DFT results

PW91 predicts that the ordered Ca0.25Sr0.75 (111) surface (Pm-3m, #221) (t_film = 13.6 Å) has a vacuum work function of 1.11 eV. vdW-DF-C09 predicts that a 2D sheet of TaSSe (P6_3mc, #186) (layer count 2) (remark: doubtful) has a vacuum work function of 5.73 eV. GGA-PBEsol gives a (001)-oriented film of HfTa2C3 (~10 Å thick ({110} of the parent cubic lattice), outermost Ta replaced by Nb) a vacuum work function of 4.07 eV. GGA-PBEsol predicts that the ordered Ga0.2Al0.8Sb (11-20) surface (R3m, #160) (t_film = 6.5 Å) (remark: doubtful) has a vacuum work function of 4.85 eV.